Calculated properties

r2SCAN+U gives Pu$_3$CaTl$_4$O$_{12}$ (Im-3m) an energy above the convex hull of 150 meV/atom and a calculated density of 9.28 g/cm³.